{"compound": "Bi2S3", "space_group": "P31c", "method": "DFT (PBEsol)", "hole mass (harmonic mean over directions) [m_e]": 0.474}
{"compound": "ScAu4Sn", "space_group": "F-43m", "method": "hybrid DFT (HSE06)", "density of states within about 0.2 eV of the Fermi level [states/eV per atom]": 0.416}
{"compound": "PbGe6Se3Te4", "space_group": "R3m", "method": "TM", "remark": "doubtful: it includes the strain energy of another functional's geometry", "energy of formation [eV per atom]": -0.2}
{"compound": "Sr2Pd3O5", "space_group": "Cmmm", "system": "at p = 15 GPa", "method": "optB88-vdW", "remark": "doubtful", "density of states within about 0.2 eV of the Fermi level [states/eV per atom]": 0.603}